DFT results

| Compound | Space group | Method | Result |
|---|---|---|---|
| YTa6Sn6 | P6/mmm | DFT-r2SCAN | mean interband ε2 from 800 to 2500 nm 41 |
| ScRhSi | Pnma | DFT-r2SCAN | field gradient Vzz (Si) 1.93 ×10²¹ V/m²; field gradient's asymmetry (Si) 0.25 |
| Ca5AuZn2 | I4/mcm | DFT-r2SCAN | unscreened plasma energy of free electrons 2.73 eV; least unscreened plasma energy over polarisations 2.36 eV; lowest plasmon 10.35 eV; plasmonic quality −ε1/ε2 at 633 nm 1.1; sunlight absorbed by an opaque piece 29 %; daylight through a 10 nm film 43 % |
| NiRhZn4 | C2/m | DFT-r2SCAN | colour CIELAB (L*) 79; colour CIELAB (a*) 0.00; colour CIELAB (b*) 10; colour CIELAB (C*) 10 |
| SrAgAs | I4_1md | r²SCAN+rVV10 | electrons per atom (filled shells, Ag 4d) 9.8; band centre from the Fermi level (filled shells, Ag 4d) -5.34 eV; electrons per atom (filled shells, As 4s) 1.8; band centre from the Fermi level (filled shells, As 4s) -10.97 eV; electrons per atom (filled shells, As 4p) 4.6; band centre from the Fermi level (filled shells, As 4p) -2.53 eV |
| K2US3 | C2/m | r²SCAN+rVV10 | magnetic moment 0.33 μB/atom |
| LaAu11Zn | C2/m | DFT-r2SCAN | states at Fermi level with spin-orbit coupling 0.28 per eV per atom |
| BaSrY4Cu2O10 | Pmc21 | DFT-r2SCAN | computed least direct gap 1.63 eV |
| C15H15F2N3O4S | P-1 | r²SCAN+rVV10 shifted to the HSE06 gap | refractive index at 589 nm (at 8° from a) 1.54; refractive index at 589 nm (nearly perpendicular to the ac plane) 1.88; refractive index at 589 nm (at 17° from c) 2.38 |
| Cu2InBS4 | I-4 | DFT-r2SCAN | bulk over shear modulus 2.36; longitudinal sound speed 5.64 km/s; transverse sound speed 2.93 km/s; mean sound speed 3.28 km/s; Debye temperature 377 K; minimum lattice thermal conductivity 0.95 W/(m K) |
| C25H28N2O12S2 | P1 | DFT-HSE06 | computed least direct gap 3.46 eV; computed band gap with spin-orbit coupling 3.43 eV |
| Na3TaSe2S2 | Fmm2 | r²SCAN+rVV10 | field gradient Vzz (S) -1.04 ×10²¹ V/m²; field gradient's asymmetry (S) 0.38; quadrupole coupling size (S) 1.74 MHz; highest NQR line (S) 0.892 MHz |
| MnPd3Pt3 | R-3 | DFT-r2SCAN | mean Bader charge (Mn) 1.06 e; mean Bader charge (Pd) -0.06 e; mean Bader charge (Pt) -0.30 e |
| HfTa2Pd9 | I4/mmm | DFT-r2SCAN | states at Fermi level with spin-orbit coupling 0.32 per eV per atom |
| Fe2Pd6Au | C2/m | DFT-r2SCAN | elastic constant (C46) -0.3 GPa |
| CaZrAu2Ga2 | P-6m2 | DFT-r2SCAN | colour CIELAB (L*) 75; colour CIELAB (a*) 0.00; colour CIELAB (b*) -2; colour CIELAB (C*) 2 |
| Ba | Cmcm | DFT-r2SCAN | electrons per atom (filled shells, Ba 5p) 6.0; band centre from the Fermi level (filled shells, Ba 5p) -14.73 eV |
| La8RuZn2 | C2/m | DFT-r2SCAN | states at the Fermi level per eV per atom of its element (La 5d) 1.10; states at the Fermi level per eV per atom of its element (La 4f) 0.12; states at the Fermi level per eV per atom of its element (Ru 4d) 0.46; states at the Fermi level per eV per atom of its element (Zn 3d) 0.018 |
| Ba2PdGe2 | C2/m | DFT-r2SCAN | mean Bader basin volume (Ba) 29.1 Å³; mean Bader basin volume (Pd) 27.1 Å³; mean Bader basin volume (Ge) 30.0 Å³ |
| SrGaPuO5 | C2/c | DFT-HSE06 | computed least direct gap 2.71 eV |
| Na2ZnTiO4 | I-4 | DFT-r2SCAN | mean Bader charge (Na) 0.87 e; mean Bader charge (Zn) 1.30 e; mean Bader charge (Ti) 2.20 e; mean Bader charge (O) -1.31 e |
| MnPd8Te2 | C2/m | DFT-r2SCAN | electrons per atom (filled shells, Mn 3d) 5.4; band centre from the Fermi level (filled shells, Mn 3d) -3.02 eV; electrons per atom (filled shells, Pd 4d) 9.4; band centre from the Fermi level (filled shells, Pd 4d) -2.72 eV; electrons per atom (filled shells, Te 5s) 1.7; band centre from the Fermi level (filled shells, Te 5s) -12.37 eV |
| Na2Cu(OH)4 | Pna21 | DFT-r2SCAN | electron mass (along a) 11 m_e; electron mass (along b) 12 m_e; electron mass (along c) 20 m_e |
| MgPtCm2O6 | P21/c | r²SCAN shifted to the HSE06 gap | onset of direct absorption at 1 per μm 3.99 eV; computed onset above band gap 0.19 eV; onset of direct absorption at 10 per μm 4.30 eV; direct absorption at 589 nm 0.00 per μm; efficiency of an ideal solar cell 0.5 μm thick by direct absorption 0.1 % |